Calculated properties

Na$_3$Nb$_3$O$_6$(BO$_3$)$_2$ (#9), gap: G0W0, wavelength: 589, thickness: 500 by r2SCAN meta-GGA -> calculated Kane energy parameter of the lowest vertical band-to-band transition 0.05 eV
NaMoS2 (sodium molybdenum sulfide) (P-1, no. 2), gap: HSE06, wavelength: 589, thickness: 500 by r2SCAN meta-GGA -> calculated Kane energy parameter of the lowest vertical band-to-band transition 0.23 eV
thorium oxide sulfide (#129), gap: G0W0, wavelength: 589, thickness: 500 by r2SCAN+rVV10 -> calculated Kane energy parameter of the lowest vertical band-to-band transition 0.00 eV
KCuHfSe$_3$ (#63), gap: HSE06, wavelength: 589, thickness: 500 by r2SCAN+rVV10 -> calculated Kane energy parameter of the lowest vertical band-to-band transition 0.19 eV
Cs$_2$Rb$_2$BiH (#36), gap: HSE06, wavelength: 589, thickness: 500 by r2SCAN+rVV10 -> calculated Kane energy parameter of the lowest vertical band-to-band transition 1.11 eV
Rb$_5$NaSe$_3$ (#38), gap: G0W0, wavelength: 589, thickness: 500 by r2SCAN+rVV10 -> calculated Kane energy parameter of the lowest vertical band-to-band transition 1.16 eV
RbZn$_4$P$_3$ (#123), gap: HSE06, wavelength: 589, thickness: 500 by r2SCAN meta-GGA -> calculated Kane energy parameter of the lowest vertical band-to-band transition 0.06 eV
BPO4 (P-43n), gap: G0W0, wavelength: 157, thickness: 500 by r2SCAN meta-GGA -> calculated Kane energy parameter of the lowest vertical band-to-band transition 0.00 eV
lead(IV) fluoride (#141), gap: HSE06, wavelength: 589, thickness: 500 by r2SCAN+rVV10 -> calculated Kane energy parameter of the lowest vertical band-to-band transition 1.02 eV
TlYSe$_2$ (#166), gap: HSE06, wavelength: 589, thickness: 500 by r2SCAN+rVV10 -> calculated Kane energy parameter of the lowest vertical band-to-band transition 0.81 eV
CaGe2O5 (P-1), gap: G0W0, wavelength: 589, thickness: 500 by r2SCAN meta-GGA -> calculated Kane energy parameter of the lowest vertical band-to-band transition 0.00 eV
Cs2NaMoF6 (Fm-3m), gap: HSE06, wavelength: 589, thickness: 500 by r2SCAN meta-GGA -> calculated Kane energy parameter of the lowest vertical band-to-band transition 0.00 eV